Computed values

K₂MnBAsO₆ (space group P2₁) | r2SCAN+U | density: 3.16 g/cm³ | energy above competing phases: 46 meV/atom
CsW₆N₉ (space group P-62m) | r2SCAN | density: 10.02 g/cm³ | energy above competing phases: 124 meV/atom | cohesive energy: 6.17 eV/atom | states at Fermi level: 0.28 per eV per atom
Li₇CuCo₈C₃₂O₃₂ (space group R3m) | r2SCAN | density: 1.80 g/cm³ | cohesive energy: 5.65 eV/atom
LaBiO₄ (space group P2₁) | r2SCAN | density: 7.57 g/cm³ | energy above competing phases: 20 meV/atom | cohesive energy: 5.08 eV/atom
Cu₁₆Cd₇PdSi₈Te₈S₂₄ (space group Cm) | HSE06 | density: 4.78 g/cm³ | energy above competing phases: 63 meV/atom
Os3Si4P3 (space group Im-3m) | r2SCAN | density: 8.78 g/cm³ | cohesive energy: 5.65 eV/atom
TaWB2 (space group C2/m) | PBEsol | density: 15.06 g/cm³ | energy above competing phases: 8 meV/atom | states at Fermi level: 0.37 per eV per atom
CsLaMgTe₃ (space group Cmcm) | r2SCAN | density: 4.55 g/cm³ | energy above competing phases: -5 meV/atom | cohesive energy: 3.73 eV/atom